Calculated properties

When the (10-10) CaHgSn surface (P6_3mc) (8.3 Å film) is calculated with GGA-PBEsol, the surface energy is 1.0 J/m2. When CrN (I4/m) is calculated with LDA, the density of states within about 0.2 eV of the Fermi level is 0.820 states/eV per atom. When Ta replacing Zr in Ba2ZrPdO6 (Fm-3m) (1 in 4) is calculated with HSE06 (remark: doubtful), the net spin moment of the cell is 0.250 μB and the largest spin moment on one atom is 0.069 μB. When CaY2As2 (P4/mbm) is calculated with GGA-PBEsol, the density of states within about 0.2 eV of the Fermi level is 0.291 states/eV per atom. We ran r²SCAN on C substituting for O (4-fold site) in BaNb4O6 (Cmmm) (1 in 18) and found that its substitution energy is 5.0 eV. When a neutral Ag-on-Cu antisite (site 3 of 3) in AgCu7 (Cmmm) (32-atom cell) is calculated with GGA-PBEsol, the density of states within about 0.4 eV of the Fermi level is 0.290 states/eV per atom. When the (110) Sr2Sc2O5 surface (C2/m) (7.7 Å film) is calculated with HSE06, the surface energy is 1.0 J/m2. When Hf2Ta2TeS3Se4 (Cm) is calculated with vdW-DF3-opt2 (remark: doubtful: it includes the strain energy of another functional's geometry), the formation energy is -1.1 eV/atom. We ran HSE06 on the neutral N interstitial in YNi11Si (C2/m) (26-atom cell) and found that its density of states within about 0.4 eV of the Fermi level is 0.274 states/eV per atom, its spin polarisation near the Fermi level is -11.87 %, its net spin moment of the cell is 14.78 μB and its largest spin moment on one atom is 1.029 μB. When a neutral F interstitial in PdTl2F5 (P4/mmm) (32-atom cell, from the pure elements) is calculated with LDA (remark: doubtful: it includes the strain energy of another functional's geometry), the formation energy is -2.2 eV. When a neutral S-on-Cd antisite (site 5 of 6) in Cd8S7Se (Pmm2) (32-atom cell, from the pure elements) is calculated with HSE06 (remark: doubtful: it includes the strain energy of another functional's geometry), the formation energy is 3.6 eV. We ran SCAN on tetragonal zircon BiVO4 (I4_1/amd) and found that its computed widest gap near the Fermi level is 2.841 eV and its computed gap between filled and empty levels is 2.841 eV.